First-principles data

Formula  Functional  Result
P63/mmc BN(0001) on P-3m1 Ge2Sb2Te5(0001)  r2SCAN+rVV10 with HSE06 band edges  valence band discontinuity ΔE$_v$ (positive if higher in BN) -1.91 eV; conduction band discontinuity ΔE$_c$ (positive if higher in BN) 3.27 eV
cubic SrSe(100)/matlockite-type BaHBr(001)  r2SCAN+rVV10 with HSE06 band edges  valence band discontinuity ΔE$_v$ (positive if higher in SrSe) 0.624 eV; conduction band discontinuity ΔE$_c$ (positive if higher in SrSe) -0.516 eV